Computed values

## HfSSe (P3m1), 2D form, 4-layer slab
DFT (LDA) results
remark: doubtful
ionization potential: 5.82 eV